Calculated properties

r2SCAN gives Sn13C (space group I-4m2) (at 2 GPa) a computed electronic band gap of 0.00 eV.